{"formula": "initially bare Al(111), after adsorbing 10.9 H per nm²", "case": "0.83 nm² cell", "xc": "r2SCAN+rVV10", "remark": "a rebuilt layer, which a real surface needn't reach; from a provisional projection", "back-bond strength as mean ICOHP before modification, Al–Al bonds that stay intact at surface Al bonding to 1 added H [eV]": -1.95, "back-bond strength as mean ICOHP after modification, intact Al–Al bonds of surface Al bonded to 1 added H [eV]": -1.88}